First-principles data

| Formula | Symmetry | Case | Theory | Remark | Result |
|---|---|---|---|---|---|
| boundary diffusion of Ga in hcp Ru along the (10-11)[1-210] symmetric tilt boundary | - | - | r²SCAN | this method missed its lab check | substitutional Ga energy relative to the most stable Ga site there 0.00 eV; energy difference between the substitutional Ga–vacancy pair on Ru sites and the most stable state of Ga there 1.86 eV |
| cadmium selenide | F-43m | tensile axis ∥ [100], all other σ$_{ij}$ = 0 | RPBE | the same calculation in r2SCAN missed its lab check; in r2SCAN an instability sets in before the peak | theoretical tensile strength, taken at the first true-stress peak 14.5 GPa |
| (-111) surface of monoclinic HfO$_{2}$, hydroxylated with 2.3 terminal and 2.3 bridging OH per nm² | - | reaction O-H* + O-SiCl3* → (O)2SiCl2* + HCl (later ligand exchange; following O-H* + SiCl4 → O-SiCl3* + HCl; the grafted Si is bonded to two O of the surface), slab area 1.31 nm² per cell | transition-state theory on RPBE//r2SCAN+rVV10 | r2SCAN+rVV10 missed its lab check on barriers; other bonds change too; the forward barrier counts from a state in which a bond has already changed; the products lie above the transition state; the saddle may be that of another motion | common logarithm of the barrier-crossing rate constant in s⁻¹, starting from an intermediate, T = 100 °C 2.9; common logarithm of the barrier-crossing rate constant in s⁻¹, starting from an intermediate, T = 200 °C 5.2; common logarithm of the barrier-crossing rate constant in s⁻¹, starting from an intermediate, T = 300 °C 6.7; common logarithm of the barrier-crossing rate constant in s⁻¹, starting from an intermediate, T = 400 °C 7.8 |
| reaction MoH2Cp2* → MoH2(Cp)* + (Cp)* on Mo(111) | - | - | RPBE//rev-vdW-DF2 | this method puts whole depositions too far uphill; an adsorbate's ring lies on the surface, and has nearly left its metal | ΔE$_{rxn}$ (species adsorbed separately) -1.14 eV |